Calculated properties

crystal, space group, method, conduction-band density-of-states effective mass [m0], effective density of states at the conduction band edge at 300 K [per cm³], ΔE to next CB (same spin) [eV], spin splitting between the conduction band edges [eV], effective hole mass [m0], hole DOS mass m_dh [m0]
trigonal CsNaPuCl₆, No. 163, r2SCAN+rVV10, 15, 1.4e+21, 0.00, 1.03, 13, 6.2